First-principles data

(100)-oriented LaNi<sub>2</sub>GeN surface (Cmcm), slab thickness = 3.7 Å by SG4 => work function φ 3.13 eV
Mg4Pd5Au4 (C2/m) by DFT (r2SCAN) => formation energy -0.54 eV/atom
(101)-oriented Nb<sub>2</sub>MoGa<sub>2</sub> surface (P4/mbm), slab thickness = 10.9 Å by PET-MAD-S 1.6 (machine-learned potential) => specific surface energy 2.51 J/m²
Sc2Ga5Al (Pbam), neutral Sc vacancy, 32-atom cell by N12 => near-Fermi-level density of states (DOS, window half-width ≈ 0.4 eV) 0.375 states/eV per atom
In5P2Sb3 (Immm) by r2SCAN+SOC (remark: doubtful: it includes the strain energy of another functional's geometry) => formation energy -0.04 eV/atom
(110)-oriented Sc<sub>5</sub>ZrIn<sub>4</sub> surface (P4/mmm), slab thickness = 9.3 Å by DFT (PBEsol) => work function φ 3.73 eV
Mn4RhCo3 (I4/mmm) by PET-OMat-S (machine-learned potential) => bulk modulus 192 GPa
(10-10)-oriented Hf<sub>2</sub>Mn<sub>3</sub>Ga surface (P6<sub>3</sub>/mmc), slab thickness = 12.7 Å by HSEsol => near-Fermi-level density of states (DOS, window half-width ≈ 0.2 eV) 0.446 states/eV per atom, DOS spin polarization near E<sub>F</sub> -15.62 %, highest spin moment of any atom 4.258 Bohr magnetons